Computed values

CaYS2 (space group R-3m, No. 166)
functional: r2SCAN meta-GGA
electronic density of states near the Fermi level (within about 0.4 eV): 0.331 states/eV per atom

Sn2Si5C6Ge (space group R3m, No. 160), substitutional B impurity at the C site (B_C) (site 6 of 6), 16.7% B substitution
functional: MS0
electronic density of states near the Fermi level (within about 0.4 eV): 0.107 states/eV per atom

NbWS4 (space group Cm, No. 8), substitutional vanadium impurity at the Nb site (site 1 of 2), 1 out of 6
functional: rVV10
electronic density of states near the Fermi level (within about 0.4 eV): 0.323 states/eV per atom
spin polarization near EF: -9.11 %
total magnetization of the cell: 2.454 Bohr magnetons
maximum site-projected spin moment: 1.021 Bohr magnetons

L12-ordered Fe3Pt, substitutional Hf impurity at the Fe site (Hf_Fe), 1 out of 24
functional: GGA-PBEsol
electronic density of states near the Fermi level (within about 0.4 eV): 1.206 states/eV per atom
spin polarization near EF: -24.39 %
total magnetization of the cell: 59.68 Bohr magnetons
maximum site-projected spin moment: 2.664 Bohr magnetons